Compound, Symmetry, Functional, Remark, E_f [eV/atom], experimental value
PdIn₂, #140, TM, -, -0.43, -
CsCl-type RuSi, Pm-3m, TM, -, -0.80, RuSi (phase not stated): formation enthalpy -0.345 eV/atom (298 K)
MgGa₂, #139, LDA, -, -0.04, "MgGa2 (phase not stated): formation enthalpy -34.2 kJ/mol, or -0.11815 eV/atom (referred to solid Mg and solid Ga)"
TbRu₂GeC, #63, r2SCAN, doubtful: it includes the strain energy of another functional's geometry, -0.59, -
CaCdV₂O₇, #5, PBEsol, -, -2.41, -
MgAu₅Ag₂, #139, PET-OMAD-S (machine-learned potential), -, -0.23, -
Co₄CdIn₃, #123, PET-OMat-S (machine-learned potential), -, 0.19, -
Cr₃FeS₄, #121, r2SCAN, doubtful: the cell isn't fully relaxed, -0.57, -
MgMnCu₄Cd₂, #123, PET-OMat-S (machine-learned potential), -, 0.04, -
Mg₂Zn₂S₃Te, #47, HSE06, doubtful: it includes the strain energy of another functional's geometry, -0.91, -
NbCo, #166, MS-PBEl, doubtful: it includes the strain energy of another functional's geometry, 0.20, -
Mg2GeSiN4, I-4, RPA@r²SCAN, -, -0.98, -
EuAgGa₃, #107, r2SCAN, not the ground state, -0.45, -
YSc₂Pb₄, #71, HSE06, -, -0.34, -
Ca4Zr4O11, Amm2, r2SCAN, -, -3.40, -
ordered Ta₀.₆Nb₀.₄C, #71, PET-OMat-S (machine-learned potential), -, -0.60, -
BaZrPd₂Sb₂, #164, WC, doubtful: it includes the strain energy of another functional's geometry, -0.90, -
Sc₄CoCu₃, #123, r2SCAN, -, -0.30, -
IrNi₅CuAu, #71, r2SCAN, doubtful: it includes the strain energy of another functional's geometry, 0.10, -
Mo₂OsTe₄, #2, BEEF-vdW, doubtful: it includes the strain energy of another functional's geometry, -0.21, -
Lu₂Sc₃Ga₂N₇, #107, r2SCAN, -, -1.51, -
AlC₄O₂F₂, #2, PBEsol, -, -0.91, -
NiPd₃InBi, #156, PBEsol, -, -0.21, -
MgIn₂SiN₄, #121, SevenNet-0 (machine-learned potential), -, -0.52, -